[r²SCAN] BiLuO₃ (No. 62): gap slope with pressure = 7.2 meV/GPa, calculated gap slope with log volume = -0.98 eV, calculated least direct gap slope with log volume = -0.98 eV, hydrostatic bulk modulus = 136 GPa
[r²SCAN+U] zinc-blende CoO (F-43m): gap slope with pressure = 1.7 meV/GPa, calculated gap slope with log volume = -0.24 eV, calculated least direct gap slope with log volume = -0.44 eV, log moment slope with log volume = 0.21, hydrostatic bulk modulus = 144 GPa [lab value: CoO (rock salt, Fm-3m): bulk modulus = 183.9 GPa (single crystal, 303 K, adiabatic, Hill average, ultrasonic pulse)]